Computed values

According to r2SCAN+D3(BJ), BiSb3S4F4 in Pm has a ρ_calc of 5.769 g/cc, an average nearest-neighbor distance of 2.402 Å, a lattice parameter along the a axis of 6.810 Å, a b of 3.809 Å, a unit cell dimension c of 8.637 Å and an angle between the a and c axes of the conventional cell of 90.30 °.
According to MACE-MPA-0 (machine-learned potential), AlGaPdRu in F4̄3m, cubic has an E_f of -0.6 eV/atom.
At the DFT-HSE06 level, BaAl2SiSe6 in P1 (-1.2% biaxial strain in the (010) plane) shows a V/N of 27 Å3/atom.
According to DFT-r2SCAN, rhombohedral BiBaO₃ in R3̄, rhombohedral (+2.25% [11̄00]/[0001] shear strain) (remark: doubtful: the cells may differ in a second way, such as a distortion that only some of them made, so their differences needn't come from the stated change) has a calculated E_gap of 0.3 eV.
According to DFT (LDA), CsClF₆ in R3̄m, rhombohedral (+2% strain applied along the [112̄0] axis) has a strain energy of 0.104 meV/atom and a σ (uniaxial, tension positive) of 0.317 GPa.
According to DFT-r2SCAN, CsRbTeF6 in P3 (+1% biaxial strain in the (0001) plane) has a V/N of 19 Å3/atom.
At the MACE-MPA-0 (machine-learned potential) level, Y5Si2O12 in C2/m shows a V/N of 13 Å3/atom.
At the PET-OMat-S (machine-learned potential) level, LiCuS in F-43m shows an isotropic shear modulus μ (Hill approximation) of 37.89 GPa, a Hill-averaged Young's modulus of 97.21 GPa, an elastic stiffness c11 of 114.8 GPa, an elastic stiffness c12 of 54.48 GPa, an elastic stiffness c44 of 44.13 GPa and a Poisson's ratio νH in the Hill approximation of 0.283.
According to DFT-r2SCAN, SnInAg in Ima2, orthorhombic has an E_f of 0.0 eV/atom.
At the DFT (LDA) level, BiMgK in P4/nmm, tetragonal shows a lowest zone-centre optic mode frequency (negative when imaginary) of 54.58 cm-1.
At the rVV10 level, PoTeCl₂ in C2/m, monoclinic shows an E_f of -0.5 eV/atom.
At the DFT-HSE06 level, ZnCs₄P₂ in R3̄m, rhombohedral ((0001) in-plane biaxial strain of +1.6%, no out-of-plane cell relaxation) shows a calculated E_gap of 1.4 eV.
According to DFT (LDA), hexagonal MnCoGe in P63/mmc (remark: without LO-TO splitting) has a highest phonon wavenumber at q = 0 (without LO–TO splitting) of 305 cm-1.
At the DFT-r2SCAN level, Rh3AsP in I212121 (+1.6% biaxial strain in the (100) plane) shows a V/N of 15 Å3/atom.
At the DFT-PBEsol level, Ag₃Ir₂ in R3̄m, rhombohedral shows a V/N of 15 Å3/atom.
At the PET-MAD-S 1.6 (machine-learned potential) level, MgO (+4.5% [001]/[110] shear strain) shows a strain energy of 9.261 meV/atom and a shear stress σs of 7.109 GPa.
At the PBEsol+DMFT level, TiSc₂N₃ in I4/mmm, tetragonal shows a calculated E_gap of 0.0 eV.
According to DFT-PBEsol, GaCuRhTi in F4̄3m, cubic has a lowest zone-centre optic mode frequency (negative when imaginary) of 115.7 cm-1.
According to PET-OMat-S (machine-learned potential), HfNbTa2C4 in P2/m has an E_f of -0.7 eV/atom.
According to r2SCAN+SOC, Al₅P₂As₂Sb in R3m, rhombohedral has an electron band mass of 0.33 m_e.
At the DFT (LDA) level, NbTaHfC₂ in Imm2, orthorhombic (-2% (001) biaxial strain) shows a D(E) averaged from about 0.2 eV below to about 0.2 eV above EF of 0.284 states/eV per atom.
At the DFT-PBEsol level, Ga₅AsSb₄ in Cm, monoclinic shows an E_f of -0.1 eV/atom.
At the DFT (LDA) level, Pd₃ScMg₂ in P4/mmm, tetragonal shows a D(E) averaged from about 0.2 eV below to about 0.2 eV above EF of 0.468 states/eV per atom.
At the PBEsol+DMFT level, Co₄NiTi in F4̄3m, cubic (with the lattice vectors of TiIrCo₄) shows a max. long-lived d moment (PM state) of 0.597 Bohr magnetons, a largest unscreened (instantaneous) d-shell local moment of 1.621 Bohr magnetons and a quasiparticle mass renormalisation of 2.073.